Computed values

PBE+D3(BJ) predicts that WVS4 (space group P-6m2, #187) has a net magnetic moment μ of 0.12 Bohr magnetons per atom.